{"formula": "a-WO₃ surface (4.1 OH nm⁻²) representing the native oxide of tungsten", "case": "reaction [C4H12NSi]H* + MoCl5 → [C4H12NSi]MoCl4* + HCl at a full inhibitor layer of bis(dimethylamino)dimethylsilane (bound by SiMe2(NMe2)2 + 2 H* → SiC4H13N* + C2H7N; 2.0 per nm²), less one molecule per cell,, in-plane cell area 1.46 nm²", "xc": "rev-vdW-DF2//r2SCAN+rVV10", "remark": "not checked against measurements; one patch of a glass that a learned potential made", "reaction energy to the adsorbed products, relative to the separated reactants [eV]": 0.97, "net reaction energy with reactants and products at infinite separation [eV]": 1.51}
{"formula": "amorphous In-Ga oxide (In:Ga = 3:1)", "case": "O atom (neighbours Ga at 1.82 Å (which has 4 O), Ga at 1.91 Å (5 O), In at 2.15 Å (6 O)), defect-free, quenched sample 4, 1 eV broadening, energy scale calibrated to ZnO's measured peak", "xc": "r2SCAN with a full core hole", "remark": "not checked against measurements; a learned potential made the glass", "peak absorption cross section at the oxygen K edge (1st peak out of 2) [Mb]": 1.13, "O K-edge XAS peak cross-section (peak 2 of 2) [Mb]": 0.92}